Q: What does r2SCAN give for a two-dimensional crystal of TiPtSe₂STe (remark: doubtful: it includes the strain energy of another functional's geometry)?
A: The mixing enthalpy ΔH_mix with respect to TiPtSe₃Te and TiPtS₃Te in the same 2D structure is -3.386 meV per atom.